Simulation summary

DFT-r2SCAN run on BiZr4N2S (P-6m2) finished: unscreened Drude ħω_p = 4.02 eV, lowest of the three principal unscreened plasma energies = 3.18 eV, lowest plasmon frequency = 18.42 eV, plasmonic quality factor −ε_1/ε_2 at 633 nm = 0.21, total solar absorptance of an opaque surface = 41 %, fraction of daylight transmitted by a 10-nm-thick film = 26 %